Computed values

Within rev-vdW-DF2, the band of the antisymmetric C-H stretch of CH3 bonded to three Mo (the higher in wavenumber of 2 such; one mode per cell) at the reacting site after the step AlMe3 → AlMe2* + Me* on bare Mo(110) (1.1 nm² cell) (remark: such values missed their lab check in r2SCAN+rVV10; the product may have lower forms) is found to have a harmonic frequency of 2771 1/cm. Within LAK on r²SCAN geometries, a Zn atom (bonded to 6 O; to 4 O without the defect; 2.53 Å from the defect) at interstitial H (charge +1; as a hydroxyl; nearest metals Zn at 2.3 Å, Zn at 2.4 Å, In at 2.5 Å, Zn at 2.5 Å and Zn at 2.6 Å) in amorphous In-Zn-O with In:Zn = 1:2 (remark: such values missed their lab check; a learned potential made the glass) is found to have a C_Q (e²qQ/h) of ⁶⁷Zn of -16.7 MHz. zinc at the Σ7 (321)[-111] symmetric tilt grain boundary in fcc iridium (one solute atom per 0.83 nm²) was studied in PBEsol (remark: only its sign in r2SCAN was checked against measurements), where its Rice-Wang change in work of separation per solute atom, solute at its most stable site on either fracture surface (negative if embrittling) equals -1.50 eV. Within optB88-vdW//rev-vdW-DF2, the surface dissociation step SiCl2N(CH3)2* + * → SiClN(CH3)2* + Cl* on Co/Si-terminated CoSi2(110) (remark: not checked against measurements) is found to have a reaction energy E_rxn, non-interacting separate adsorbates of 0.23 eV.